Calculated properties

Formula  Space group  Case  Theory  Remark  Result
wurtzite ZnO alloyed with Be at 4.17% of the cation sites  -  zero external stress, single Zn46Be2O48 SQS cell, lowest-lying free (unconstrained) switching path found, 48-f.u. cell  r²SCAN+rVV10  -  V‡ per cation site 23.39 Å3; axial ratio c/a of the saddle-point configuration 1.613; calculated band gap Eg (at the transition state) 1.33 eV
clean Si(111)-2×2 with adatoms  -  reaction Ge2H6(g) → GeH3* + GeH3* (dissociative adsorption; GeH3 goes to the Si rest atom and GeH3 to the Si adatom) at an adatom and the nearest rest atom (bare Si and bare Si), 1.54 nm² cell  transition-state theory on HSE06-D3(BJ)//r²SCAN+rVV10  r2SCAN+rVV10 missed its lab check on barriers  log10 of the number of barrier crossings per second per free site from the gas at 1 Torr, 400 °C 1.8; log10 of the number of barrier crossings per second per free site from the gas at 1 Torr, 600 °C 1.9; log10 of the number of barrier crossings per second per free site from the gas at 1 Torr, 800 °C 2.0; log10 of the number of barrier crossings per second per free site from the gas at 1 Torr, 1000 °C 2.1; log10 of the rate coefficient in s⁻¹ for crossing the barrier out of the adsorbed state at 400 °C 8.1; log10 of the rate coefficient in s⁻¹ for crossing the barrier out of the adsorbed state at 600 °C 9.0
Mo(HF)NF2 adsorbed on the Mo/N-terminated (001) surface of β-Mo2N  -  -  RPBE//rev-vdW-DF2  the same calculation in rev-vdW-DF2 missed its lab check  E_f (vs. Mo(s), HF(g), NH3(g), H2(g)) -1.63 eV
InGaZnO4  P2/m  tin incorporated on the gallium sublattice complexed with fluorine at an interstitial site, Ga and Zn ordered in rows, charge 0, atom: Sn with 5 O at 2.01 to 2.14 Å and 1 F at 2.03 Å, part of the defect  r2SCAN meta-GGA  -  Sn Bader charge q (ground state) 2.52 e
bixbyite In2O3  Ia-3  interstitial F next to interstitial H, charge 0, C1 symmetry, local vibrational mode: the 3rd highest of 6, a bend or wag of H across its bond to O  PBEsol at r²SCAN's lattice  -  harmonic vibrational wavenumber 877 1/cm
monoclinic ZrO2  P2_1/c  nitrogen incorporated on the oxygen sublattice, charge 0, spin 1/2, on the O site with 3 Zr at a mean 2.09 Å, about C1 symmetry, nucleus: O with 3 Zr at 2.05 to 2.15 Å, 2.83 Å from the atom with the most spin  r²SCAN on HSE06 geometries  this charge is never the stable one; in a test radical the isotropic part was over 25% off the all-electron value  a_iso(¹⁷O) -7.31 MHz; axial component of the ¹⁷O hyperfine tensor, (A∥ − A_iso)/2 -4.97 MHz
the reaction SiH4* → SiH3* + H* on Mo(110) precovered with 7.1 F per nm²  -  1.12 nm² cell  harmonic transition-state theory on r²SCAN+rVV10//rev-vdW-DF2  the same calculation in rev-vdW-DF2 missed its lab check on clean surfaces' barriers; the layer rearranges into a higher form than its reference, and a lower one may exist; an adsorbed state may be short-lived  log10 of the reverse reaction rate per site in s⁻¹ at unit coverages and 300 °C 11.3
NiSi  Pnma  Mo migration by the vacancy mechanism, on Ni's site, paired with a vacancy of Ni, axes b < a < c, rich limits set by the pure elements or spontaneous vacancies, ignoring other compounds  RPBE on r²SCAN geometries  the same calculation in r2SCAN missed its lab check; diffusion in real samples may be far faster  activation energy of diffusion with equilibrium vacancies, Ni-rich 3.74 eV; activation energy of diffusion with equilibrium vacancies, Si-rich 2.82 eV
F2 adsorbed on an amorphous Al2O3 surface carrying 7.2 F per nm²  -  coverage 0.90 per nm², reacted: split into 2 × F (on Al), 1 F-F bond opened  rev-vdW-DF2//r²SCAN+rVV10  not checked against measurements; one small patch, and a learned potential made the glass; the surface is metastable, as it has a lower form; other products may be lower  reactive adsorption energy relative to the gas-phase molecule (negative = exothermic) -3.08 eV
rutile GeO2  -  sulfur incorporated on the oxygen sublattice, neutral, defect concentration 1 × 10²⁰ cm⁻³  r²SCAN + T-matrix and Boltzmann transport  this method missed its lab check  average defect scattering rate of 1.5 THz phonons from mass contrast alone 0.0076 ns⁻¹; average defect scattering rate of 2 THz phonons from mass contrast alone 0.024 ns⁻¹; average defect scattering rate of 3 THz phonons from mass contrast alone 0.12 ns⁻¹; average defect scattering rate of 4 THz phonons from mass contrast alone 0.40 ns⁻¹; average defect scattering rate of 6 THz phonons from mass contrast alone 8.2 ns⁻¹; average defect scattering rate of 8 THz phonons from mass contrast alone 25 ns⁻¹
gaseous Co(CO)2(NO)(CNMe)  -  name: dicarbonyl(methyl isocyanide)(nitrosyl)cobalt  ωB97M-V//ωB97X-D3(BJ)  spin-contaminated  Co 3d character of the orbital vacated on vertical ionization 76 %; C 2s character of the orbital vacated on vertical ionization 6 %; C 2p character of the orbital vacated on vertical ionization 6 %; N 2p character of the orbital vacated on vertical ionization 5 %; O 2p character of the orbital vacated on vertical ionization 4 %; r.m.s. radius of the orbital that loses an electron on vertical ionisation 1.2 angstrom
the aqueous cleavage of the Ge-O bond of Ge(OH)2F-OGe(OH)3 (a cluster model of GeO2) by HF  -  3 further explicit waters, etchant at 1 mol/L, associative path  ωB97M-V/SMD//B3LYP-D4  this method missed its lab check  complexation free energy at 25 °C (reactant complex minus separated reactants) 13.6 kJ mol⁻¹; relative Gibbs energy of TS1 (Ge-F bond forming and H transfer, 25 °C, separated reactants taken as zero) 18.1 kJ mol⁻¹; relative Gibbs energy of intermediate 1 (adduct, 25 °C, separated reactants = 0) -1.2 kJ mol⁻¹; ΔG(separated reactants → adduct Int2) at 25 °C -1.5 kJ mol⁻¹; Gibbs energy ΔG of transition state 3 (germanium–oxygen bond formation) at 25 °C with respect to the reactants at infinite separation 11.0 kJ mol⁻¹; G(INT3, adduct) − G(separated reactants) at 25 °C -3.8 kJ mol⁻¹
extra Rh atom in hydrogenated amorphous silicon carbide (SiC:H) with 42% H  -  charge 0 e, most stable site in each amorphous cell, cell-averaged  r2SCAN meta-GGA  this method missed its lab check; the glass is a bond-switching model; charge or spin leaves the guest in some cells  distance from Rh to its nearest neighbor 1.69 angstrom
(101) surface of α-cristobalite SiO2 with 4.9 Q³ silanols per nm²  -  reaction O-SiHCl2* + H → O-SiCl2* + H2 (hydrogen abstraction by a radical; following O-H* + SiHCl3 → O-SiHCl2* + HCl; the grafted Si is bonded to one O of the surface), 1.63 nm² surface cell  r²SCAN+rVV10  -  slab HOMO energy vs. vacuum before reaction -8.08 eV; slab ε_LUMO referenced to the vacuum level (before reaction) -1.37 eV; change in the slab's outward dipole per supercell on going from the initial surface to the saddle point -0.06 e Å
cyclo[C(CCH)CHCH(O)CHCH]_ad + O_ad → cyclo[C(CC)CHCH(O)CHCH]_ad + OH_ad on the (10-11) surface of Ru  -  -  r²SCAN+rVV10//rev-vdW-DF2  not checked against measurements  reaction energy with each species adsorbed separately 0.44 eV
an O vacancy near the interface of amorphous HfO2 on amorphous InGaZn4O7  -  0.6 Å into the amorphous InGaZn4O7 from interface 1, total charge 0, reaction: the O vacancy + H2 → 2 H on its cations  HISS  one path at one site in one model; the H2 is bound to the site; the reactants have a lower arrangement; the products have a lower arrangement; not checked against measurements  energy difference between final and initial states, E_f − Ei -1.43 eV
O replacing N at the 180° (10-10) DW in wurtzite-phase AlN  -  zigzag inversion domain wall IDB*, defect charge +1, one defect in every 185 Å² of wall plane, wall held planar throughout its motion  r²SCAN+rVV10  not checked against measurements  pristine-wall migration barrier for the same area of wall 6.034 eV
H3PO4-mediated Ga–As bond scission in the GaAs model cluster Ga(OH)2(H2O)-AsH2 in water  -  1 M etchant, 3 more waters treated explicitly, bond from the metal to the incoming group forms first  ωB97M-V/SMD//B3LYP-D4  this method missed its lab check; the change with temperature is unreliable; the metal has fewer neighbors than in many solids, so may react far more easily than its film; the metal may hold too few waters; ωB97M-V's barriers on metals are below measured ones  Δ‡G at 80 °C (greatest increase from the reactants or any preceding local minimum) 73.5 kJ mol⁻¹; decadic logarithm of the Eyring–Polanyi rate per bond in s⁻¹ at 80 °C with etchant at 1 mol dm⁻³ 2.0; Δ‡G at 160 °C (greatest increase from the reactants or any preceding local minimum) 74.3 kJ mol⁻¹; decadic logarithm of the Eyring–Polanyi rate per bond in s⁻¹ at 160 °C with etchant at 1 mol dm⁻³ 4.0
the reaction Co(iPr-dad)2* → Co(CH3CH(CH3)NCHCNCH(CH3)CH3)(iPr-dad)* + H* on Co/Si-terminated CoSi(100)  -  iPr-dad: 1,4-diisopropyl-1,4-diazabutadiene  harmonic transition-state theory on r²SCAN+rVV10//rev-vdW-DF2  the same calculation in rev-vdW-DF2 missed its lab check on barriers; the energy of spin polarization is rev-vdW-DF2's; an adsorbed state has a lower form, perhaps behind a barrier; the slab's lower magnetic state isn't used  log10 k_fwd (s⁻¹) at 200 °C 5.7; log10 k_fwd (s⁻¹) at 300 °C 7.4; log10 k_fwd (s⁻¹) at 400 °C 8.6
tetragonal HfO2:Gd,Nb (P42/nmc, 6.25% Gd and 6.25% Nb relative to all cations)  -  relaxed lattice parameters and positions (zero stress), one Hf28Gd2Nb2O64 SQS, no configurational averaging  DFT-LDA  the same calculation in r2SCAN+rVV10 missed its lab check; the tetragonal cell is distorted, and is tetragonal only on average  energy difference from the polar Pca2_1 phase, E − E(Pca2_1) 40.1 meV per formula unit
clean gold (111) surface  -  ordered monolayer of the phosphonic acid C6H7O3P (R-PO(OH)2 → RPO3H* + ½ H2, R = phenyl), packing density 4.58 molecules/nm², 2 per supercell  rev-vdW-DF2  not checked against measurements; without the herringbone reconstruction  ΔE_rxn per molecule (vs uncoated surface + gas, negative if favourable) -0.87 eV; grafting energy per unit area from the vapour onto the ungrafted surface (negative = favourable) -4.0 eV/nm²; work function Φ of the uncoated substrate 5.48 eV
amorphous Si3N4, surface groups: 4.3 NH2/nm² + 4.3 NH/nm²  -  reaction N-H* + GeCl4 → N-GeCl3* + HCl, at a gas pressure of 10 Pa, in a 1.16 nm² simulation cell  transition-state theory on rev-vdW-DF2//r²SCAN+rVV10  this method missed its lab check on sticking probabilities; includes a surface proton's move; its edge-sharing tetrahedra may be unusually reactive; one patch of a glass that a learned potential made; the slab has a lower form  activation energy of the reaction from the adsorbed state, from the local Arrhenius slope at 250 °C 0.70 eV; lg(k/s⁻¹) for the reaction starting from the adsorbed state, 250 °C 5.4
Ru impurity at the Sigma 11 (332) symmetric tilt boundary about [1-10] in fcc Cu  -  solute swapped for a Cu atom 1.4 Å from the plane of the boundary, one per 1.20 nm² of boundary area  r2SCAN meta-GGA  this method missed its lab check  energy of the segregated solute minus that of the solute on a substitutional site in bulk Cu 0.04 eV
Al3Y  P6_3/mmc  interstitial yttrium  r²SCAN + transition-state theory with r²SCAN vibrations  this method missed its lab check on diffusion in compounds; a lower path may exist  log10 D_defect (cm²/s) at 300 °C, in-plane (⊥ c) -15.1
LiF(100)  -  reaction Li(acac)* → Li vacancy + Li(acac)(g) at a top Li atom (originally bonded to 5 F), surface unit cell of 1.18 nm²  RPBE//r²SCAN+rVV10  not checked against measurements  E_des of the etch product 1.21 eV
β-Ga2O3  -  carbon incorporated on the oxygen sublattice complexed with magnesium incorporated on the gallium sublattice, most stable geometry for each charge state  r2SCAN meta-GGA  the pair may not be bound; the supercell may bias an open shell's anisotropy; not checked against measurements  dΔE_f/dε for (001) in-plane biaxial strain (positive in tension), q = -2, εF = 0 at the VBM -221 meV/%; strain sensitivity of the charged-state formation energy at the VBM, q = -2, uniaxial tensile stress along [100], signed per unit tensile strain -70 meV/%
amorphous In-Ga-Zn oxide (In:Ga:Zn = 1:3:6)  -  Zn atom (with a share of the trapped electrons; neighbours O at 2.02, 2.05 and 2.07 Å; nearest metal Zn at 2.51 Å; 5.13 Å from the defect) at interstitial H (charge -1; as a hydroxyl; nearest metals Zn at 2.5 Å, Zn at 2.6 Å, Zn at 2.7 Å, Ga at 2.8 Å and Ga at 2.8 Å)  HSE06 on r²SCAN geometries  such values missed their lab check; a learned potential made the glass; metals trap two of the electrons, and in HSE06 such forms are almost never as stable as charge +1  ⁶⁷Zn quadrupolar coupling constant C_Q 18.5 MHz; EFG asymmetry parameter η 0.65
adsorbed platinum cluster of 4 atoms on clean GaN(10-10)  -  most stable structure that is 3D or stands on the surface  r²SCAN+rVV10  -  closest Pt···Pt contact within the cluster 2.49 angstrom; d_min to surface N 2.11 angstrom; sum of the Bader charges of the cluster atoms -0.25 e; total Hirshfeld spin moment of the cluster 1.9 μ_B; cluster/support interaction energy with the isolated cluster kept at its adsorbed geometry (positive for attraction) 8.30 eV
polar o-phase of HfO2 (Pca2₁)  -  film orientation (111), biaxial strain -2%, domain state: single, tensor axes: 1 = long axis, 3 = P direction from the fluorite reference  r2SCAN meta-GGA  not checked against measurements  C44 101 GPa; C55 105 GPa; C66 148 GPa
gas-phase reaction SnI4 + H2S → SnI3(SH) + HI  -  -  transition-state theory on CCSD(T)//PBE0-D3(BJ)  not checked against measurements; the barrier from the reactants' complex may be much higher  lg(k′/s⁻¹) at 200 °C and 100 Pa coreactant partial pressure, pseudo-first-order -8.6; lg(k′/s⁻¹) at 300 °C and 100 Pa coreactant partial pressure, pseudo-first-order -6.5; lg(k′/s⁻¹) at 400 °C and 100 Pa coreactant partial pressure, pseudo-first-order -5.1
ZnSe  F-43m  Zn-site Ca at the (111) ISF, charge state 0  r2SCAN meta-GGA  -  net atomic charge of Ca from Bader analysis, site nearest the fault plane 1.48 e; d_min(Ca–X) at the site nearest the fault plane, X = any neighboring atom 2.744 angstrom; Bader charge of Ca far from the fault 1.48 e; nearest-neighbor distance of Ca far from the fault 2.742 angstrom; relaxation volume at a bulk-like site far from the fault plane 20.9 Å3
the gas-phase dissociation SH(OiPr) → S(OiPr) + H  -  -  ωB97M-V//ωB97X-D3(BJ)  not checked against measurements  BDE(0 K) 3.21 eV